Compound & Symmetry & System & Functional & Remark & Result \\
\hline
Sb$_2$Te$_3$ & R$\bar{3}$m, No. 166 & tetradymite structure, [10$\bar{1}$0] tension, transverse and shear stresses relaxed & r²SCAN+rVV10 & - & min. phonon freq. (5% tensile strain, small-supercell q-points, excl. Γ acoustic modes, imaginary if < 0) 0.59 THz \\
N diffusion along the coincidence interface of Ru(0001) with N-terminated WC-type TaN(0001) & - & 16:13 heterointerface supercell, azimuthal angle 13.9°, misfit strain of 2.2% and 2.2% accommodated in TaN & DFT (PBEsol) & the same calculation in r2SCAN missed its lab check; an idealized interface; some host atoms leave their sites in the lowest form & interstitial N energy relative to the most stable N site there 0.06 eV \\
a shorted capacitor of wurtzite Al0.67Sc0.33N (0001) between Mo(110) electrodes & - & 8 cation planes thick, ordered alloy with zigzag chains of the rarer cation, bcc Mo strained to fit the film, abrupt single-domain model, with Sc in place of all the outermost cations at its top interface, polarized toward the top interface & r²SCAN+rVV10 & not checked against measurements & out-of-plane polarization at the film center normalized to the bulk value 106 % \\
amorphous indium-zinc oxide (2:1 In:Zn) & - & Zn atom (bonded to 4 O and 1 H; to 4 O without the defect; 2.19 Å from the defect) at interstitial H (charge -1; as H on metal; nearest metals In at 1.8 Å, Zn at 2.2 Å, Zn at 2.5 Å, In at 2.7 Å and In at 3.0 Å) & LAK on r²SCAN geometries & such values missed their lab check; a learned potential made the glass; usually not the lowest form at this charge; includes a lasting rearrangement of the glass & QCC C_Q for Zn-67 -20.5 MHz \\
SiO2 on the polar faces of 4H-SiC (model 4) & - & Si atom (bonded to 4 O at 1.61 to 1.64 Å; 4.2 Å from the defect's centre; 2.5 Å into the amorphous SiO2 from the interface at the Si face (0001) of 4H-SiC) at a regular C-C bond with added F (charge +1; 0.2 Å into the 4H-SiC from the interface at the Si face (0001) of 4H-SiC) in a stack & HSE06 ΔSCF & atoms' shifts narrowly missed their lab check; one small model of the interface; the passivant doesn't stay bonded at the defect; a bond of the stack has broken; the named bond stays whole, and another breaks; the frozen core made Si's shifts 12% too large in test molecules; includes this model's interface dipole & Si 2p BE shift (reference: mean peak position inside defect-free 4H-SiC) 3.00 eV \\
amorphous phase of In-Ga-Zn-O with 2:1:1 cation stoichiometry & - & O atom (neighbours Zn at 2.09 Å (which has 4 O), In at 2.11 Å (5 O), Zn at 2.27 Å (5 O), In at 2.28 Å (6 O)), pristine structure from quench run 5, 1 eV line broadening, absolute energy scale set by the measured peak of ZnO & LAK with a full core hole on r²SCAN geometries & not checked against measurements; a learned potential made the glass & peak absorption cross section at the oxygen K edge (1st peak out of 3) 1.03 Mb; σ$_{abs}$ at O K-edge peak 2 of 3 0.65 Mb; σ$_{peak}$ (O K-edge XAS, peak 3 of 3) 0.33 Mb \\
HfCl$_4$ + GeH$_3$ → HfCl$_3$ + GeH$_3$Cl (abstraction, gas phase) & - & - & ωB97X-D3(BJ) & - & ΔS$_{rxn}$ at 298 K and 1 bar 13.3 J/(mol K); vibrational zero-point term in Δ$_r$H 7.6 kJ/mol \\
rutile SnO$_2$ & - & $\mathrm{Al_{Sn}}$ center, spin magnetic moments of 1 and 0 μB in charge states 0 and -1, respectively & HSE06 hybrid DFT & - & ΔQ (0/-1) 2.72 amu^½ Å; ΔR$_{max}$ between charge states 0 and -1 0.19 Å \\
Mo(110) with no preadsorbed species & - & band of the symmetric Mo-O stretch of O bonded to three Mo (one mode per cell) at the reacting site after the step OH* → O* + H* (earlier: OH is adsorbed alone), cell area 1.1 nm² & DFT (PBEsol) & not checked against measurements; the product may have lower forms & IR intensity per cell with the field normal to the surface 3.9 km/mol \\
CdSe & P6$_3$mc, No. 186 & sulfur on a selenium site at an I2-type (0001) stacking fault, defect charge of 0 & PBEsol on rescaled r²SCAN geometries (VASP) & not checked against measurements & segregation energy at the site closest to the fault plane (negative = bound) 0.005 eV; minimum segregation energy among sites near the fault, negative if attractive 0.001 eV \\
SiC & F-43m & interstitial O at the Si core of the 90° Shockley partial, Burgers vector 1/6⟨112⟩, line along ⟨110⟩, glide plane (111), core structure: glide set, with the double-period reconstruction, one defect per 12.3 Å of line & r2SCAN meta-GGA & not checked against measurements & charge transition level ε(+2/0) at the dislocation core, relative to the bulk VBM 0.63 eV \\
amorphous gallium-zinc oxide (2:1 Ga:Zn) & - & O atom (bonded to 2 Ga and 1 Zn; 2.82 Å from the defect) at an O vacancy holding one H (charge +1; as H on metal; the missing O was bonded to 2 Ga and 1 Zn; nearest metals Zn at 1.9 Å, Ga at 2.0 Å, Ga at 2.5 Å, Ga at 3.1 Å and Ga at 3.2 Å) & r2SCAN meta-GGA & not checked against measurements; a learned potential made the glass; without the cell's charged background, about 0.2 eV higher per unit of positive charge; with the core hole its sign may differ & O 1s XPS binding energy shift (initial-state approximation) referenced to the mean of all O sites in the defect-free film 0.27 eV; defect-induced initial-state shift in the O 1s binding energy of the same atom 0.17 eV \\
Ti(CH$_3$)$_2$* → Ti(CH$_3$)* + CH$_3$* on the Si-terminated C49-TiSi$_2$(021) surface (a < c < b) & - & - & r²SCAN+rVV10//rev-vdW-DF2 & the same calculation in rev-vdW-DF2 missed its lab check; a bond is so stretched that an adsorbate may be little more than its pieces & activation energy from the adsorbed reactant 0.01 eV \\
gas-phase dissociative electron attachment e⁻ + AsMe2(OSiMe3) → AsMe(OSiMe3) + CH3⁻ & - & - & PBE0-D3(BJ)//ωB97X-D3(BJ) & not checked against measurements & thermochemical threshold E$_{th}$(0 K) 2.74 eV \\
TiO$_2$ & P4$_2$/mnm, No. 136 & rutile type, shear system (110)[001], other stress components held at zero & r2SCAN meta-GGA & - & ρv² of the slowest elastic wave under 1.4% shear strain 46.7 GPa \\
cyclo[C(CH$_2$O)CHCHCHCH]* + * → cyclo[C(CHO)CHCHCHCH]* + H* over Rh(100) & - & - & r²SCAN+rVV10//rev-vdW-DF2 & the same calculation in rev-vdW-DF2 missed its lab check & activation energy from the adsorbed reactant 0.79 eV \\
β-Si$_3$N$_4$(10$\bar{1}$0) surface terminated with 4.5 NH$_2$ and 4.5 NH per nm² & - & band of the Si-N stretch of NH2 bonded to Si (3 modes per cell), cell area 1.3 nm² & DFT (PBEsol) & not checked against measurements & IR intensity per cell with the field normal to the surface 200 km/mol \\
Ge(100)-(2×1) with coadsorbed OH and H (one pair per dimer, all OH along one edge of the dimer row) & - & band of the O-H stretch of weakly hydrogen-bonded OH bonded to Ge and Hf (one mode per cell) at the reacting site after the step O-H* + HfCl4 → O-HfCl3* + HCl, cell area 1.3 nm² & DFT (PBEsol) & not checked against measurements; the product may have lower forms; rough, from few k-points & integrated IR absorption intensity per cell, summed over both in-plane polarisations 18 km/mol \\
amorphous In2O3 & - & In atom (neighbours O at 2.05, 2.07 and 2.10 Å; H at 1.75 Å; nearest metal In at 3.40 Å; 1.75 Å from the defect) at interstitial H (charge -1; as H on metal; nearest metals In at 1.7 Å, In at 2.2 Å, In at 2.6 Å, In at 2.8 Å and In at 2.9 Å) & LAK on r²SCAN geometries & such values missed their lab check, which had only other elements; a learned potential made the glass; usually not the lowest form at this charge & nuclear quadrupole interaction constant C_Q(¹¹⁵In) -233 MHz; EFG asymmetry parameter η 0.37 \\
monoclinic HfO2 & P21/c & Nb on Hf's site next to a vacancy of O, charge +2, spin 1/2, on the O site with 3 Hf at a mean 2.08 Å, about C1 symmetry, nucleus: O with 1 Nb at 1.97 Å and 2 Hf at 2.12 to 2.17 Å, 1.97 Å from the atom with the most spin & r²SCAN on HSE06 geometries & in a test radical the isotropic part was over 25% off the all-electron value & isotropic hyperfine interaction with the oxygen-17 nucleus -1.70 MHz; uniaxial hyperfine constant b of the oxygen-17 nucleus (A∥ = a + 2b) -5.81 MHz \\
reaction Ti(CH$_3$)Cl$_3$* + Al* -> Ti(CH$_3$)Cl$_2$* + AlCl* on aluminum-terminated Al$_3$Ti(110) precovered with 17.1 Al/nm² & - & surface cell area 1.4 nm² & harmonic transition-state theory on r²SCAN+rVV10//rev-vdW-DF2 & the same calculation in rev-vdW-DF2 missed its lab check on clean surfaces' barriers; the surface itself rearranges; the layer rearranges into a higher form than its reference, and a lower one may exist; the program warned about an electronic state; the barrier may be too low, as DFT didn't follow the whole path; DFT didn't follow the whole path; may be too fast, as any rise to the separated fragments isn't counted & log10 k$_{fwd}$ (s⁻¹ per site, unit coverages) at 200 °C 13.0; log10 k$_{fwd}$ (s⁻¹ per site, unit coverages) at 300 °C 13.1; log10 k$_{fwd}$ (s⁻¹ per site, unit coverages) at 400 °C 13.0 \\
bimolecular gas-phase exchange RuHF$_4$ + BH$_3$ → RuH$_2$F$_3$ + BH$_2$F & - & - & r²SCAN-D4//ωB97X-D3(BJ) & not checked against measurements; a species has a lower, rearranged form; a species is a high-lying doublet, not what would really form & enthalpy of reaction at 298 K -16.7 kJ/mol \\
Mo(CO)6 adsorbed on hydroxylated β-Ga2O3(010), with 5.8 terminal OH and 5.8 bridging OH per nm² & - & coverage 0.73 per nm², intact & ωB97M-V//r²SCAN+rVV10 & not checked against measurements & adsorbate binding energy E$_b$ (more negative = stronger binding) -0.78 eV \\
gaseous MnCp(CO)(NCMe)⁺ & - & sextet, cation of: (acetonitrile)(carbonyl)(cyclopentadienyl)manganese & ωB97X-D3(BJ) & a ground state's spin is unsure & smallest manganese–carbon internuclear separation (central atom to ligand) 2.306 Å; longest center-to-ligand Mn–C distance 2.434 Å; r(Mn-N) 2.099 Å; angle at Mn between C and the center of the Cp ring 117 °; angle between the Mn–C and Mn–N bonds 95 °; angle between the Mn–Cp centroid vector and the Mn–N bond 149 ° \\
2H-MoSe2 & P63/mmc & Sc on Mo's site & DD-RSH-CAM & this method missed its lab check on levels & zero-phonon transition energy for electron capture by the q = 0 defect 1.09 eV; lattice relaxation energy for electron capture by the 0 charge state 0.03 eV; vertical emission energy for radiative electron capture by the 0 state 1.05 eV; free-to-bound emission linewidth at 300 K (electron capture in charge state 0) 0.10 eV \\
ZrO$_2$ in the antipolar orthorhombic phase, space group Pbca (No. 61) & - & pinned to the (101) surface mesh of the polar phase at +3% biaxial strain, own lowest-energy film orientation & DFT-LDA & not checked against measurements & film energy relative to the polar orthorhombic phase (Pca2_1) film -10.2 meV per formula unit \\
amorphous phase of In-Ga-Zn-O with 4:1:1 cation stoichiometry & - & In atom (bonded to 5 O; 1.79 Å from the defect) at an O vacancy with one H 3.5 Å away (charge -1; as H on metal; the missing O was bonded to 2 In and 1 Ga; the metals nearest to the vacant site are In at 1.7 Å, In at 1.8 Å, In at 2.1 Å, In at 3.0 Å and In at 3.6 Å) & LAK on r²SCAN geometries & such values missed their lab check, which had only other elements; a learned potential made the glass; it may ionize in a larger cell; metals trap two of the electrons, and in HSE06 such forms are almost never as stable as charge +1 & nuclear quadrupole interaction constant C_Q(¹¹⁵In) 126 MHz \\
Hf diffusion along the Σ7 (21-30)[0001] symmetric tilt grain boundary in hcp Ru & - & - & RPBE & the same calculation in r2SCAN missed its lab check & energy of substitutional Hf relative to the lowest-energy Hf configuration there 0.00 eV; relative energy of the substitutional Hf–vacancy pair on Ru sites, referenced to the most stable Hf state there 1.14 eV; excess energy of interstitial or interstitialcy Hf over the most favorable Hf state there 0.91 eV \\
the gas-phase protolysis Ta(CH3)3Cl2 + HCOOH → Ta(HCOO)(CH3)3Cl + HCl & - & - & PBE0-D3(BJ)//ωB97X-D3(BJ) & the same calculation in ωB97M-V missed its lab check on transition metals' reaction enthalpies & enthalpy of reaction at 298 K 24.8 kJ/mol \\
(0001) slab in vacuum with 7 cation layers cleaved from bulk wurtzite AlN (space group P6_3mc) & - & 2×2 surface cell, positive face with 3 OH⁻ added, negative face with 3 H⁺ added, 1 Lu replacing Al per 33 Å² cell, located in the positive face's outermost cation layer & PBEsol on r²SCAN+rVV10 geometries & not checked against measurements; includes a lasting rearrangement of the host; sensitive to the arrangement of H & doping-induced change in the vacuum level difference (positive polar surface minus negative polar surface) -0.20 eV \\
α-cristobalite SiO2(101) with 4.9 single silanols per nm² & - & C atom (in C4H12NOSi; bonded to 3 H and C; one of 3 alike) of the adsorbed product of the step O-SiH2(NHtBu)* + OH → O-SiH(NHtBu)(OH)* + H (earlier: SiH2(NHtBu)2 binds at O-H and loses NHtBu as tBuNH2), coverage 0.61 per nm² & PBEsol ΔSCF on r²SCAN+rVV10 geometries & not checked against measurements; the product may have lower forms & core-level C 1s binding-energy shift (relative to C bonded to 3 H and C in gaseous SiH2(NHtBu)2) 0.10 eV \\
single Ti adatom on single-layer MoS$_2$ with its in-plane lattice constant expanded by 3% in both directions & - & - & r²SCAN+rVV10 & this method missed its lab check on barriers; may depend on the cell and k-mesh; functionals disagree on its spin & adatom migration barrier for hopping in the most favorable direction 0.409 eV \\